Computed values

| Formula | Symmetry | Case | Method | Result | experiment |
|---|---|---|---|---|---|
| Rb2CaMgF6 | Fm-3m | - | HISS | Poisson's ratio νH in the Hill approximation 0.257; isotropic aggregate VP 5.427 km s⁻¹; isotropic aggregate VS 3.106 km s⁻¹; Debye temperature ΘD from the average sound velocity 413.4 K | - |
| Sr2NiCuP2 | P-6m2 | - | DFT-PBEsol | Poisson's ratio νH in the Hill approximation 0.252; isotropic aggregate VP 5.352 km s⁻¹; isotropic aggregate VS 3.082 km s⁻¹; Debye temperature ΘD from the average sound velocity 377.4 K | - |
| V6PtIn | Pm-3 | - | DFT-PBEsol | Poisson's ratio νH in the Hill approximation 0.313; isotropic aggregate VP 5.888 km s⁻¹; isotropic aggregate VS 3.075 km s⁻¹; Debye temperature ΘD from the average sound velocity 424.5 K | - |
| Rb2HgZnF6 | Fm-3m | - | DFT-PBEsol | Poisson's ratio νH in the Hill approximation 0.350; isotropic aggregate VP 4.159 km s⁻¹; isotropic aggregate VS 1.995 km s⁻¹; Debye temperature ΘD from the average sound velocity 264.6 K | - |
| zinc-blende cadmium selenide | - | - | DFT-PBEsol | Poisson's ratio νH in the Hill approximation 0.365; isotropic aggregate VP 3.610 km s⁻¹; isotropic aggregate VS 1.667 km s⁻¹; Debye temperature ΘD from the average sound velocity 183.6 K | CdSe (P63mc): Poisson's ratio 0.37, longitudinal speed of sound 3.86 km/s (single crystal, 300 K, piezoelectrically active mode), transverse speed of sound 1.59 km/s, Debye temperature 180 K |
| SrHe2TiF6 | Fm-3m | - | DFT (LDA) | Poisson's ratio νH in the Hill approximation 0.346 | - |
| cubic perovskite cesium magnesium chloride | - | - | BEEF-vdW | Poisson's ratio νH in the Hill approximation 0.235; isotropic aggregate VP 4.104 km s⁻¹; isotropic aggregate VS 2.415 km s⁻¹; Debye temperature ΘD from the average sound velocity 263.9 K | - |
| zinc-blende magnesium selenide | - | at 0.5 GPa | DFT-PBEsol | Poisson's ratio νH in the Hill approximation 0.366; isotropic aggregate VP 4.593 km s⁻¹; isotropic aggregate VS 2.114 km s⁻¹; Debye temperature ΘD from the average sound velocity 239.7 K | - |